First-principles data

* polar Pca2_1 Hf0.5Zr0.5O2(001) slab between the (110) faces of two tungsten electrodes shorted together, 8 cation planes thick, ordered alloy, bcc W strained to fit the film, abrupt single-domain model, polarization counted from cubic fluorite, with Ti in place of the metal of the electrode's first plane at its top interface, at the bottom electrode: r2SCAN+rVV10 (remark: this method missed its lab check; a band edge is near the Fermi level in r2SCAN+rVV10, so carriers may spill into the film; includes any change in the interface's bonding) effective screening length -0.058 Å